First-principles data

Compound; Theory; Remark; Segregation energy from its most stable site in bulk Al (negative if bound) [eV]
Si diffusion along the Σ9 (221)[1-10] symmetric tilt grain boundary in fcc Al; RPBE; the same calculation in r2SCAN missed its lab check; -0.20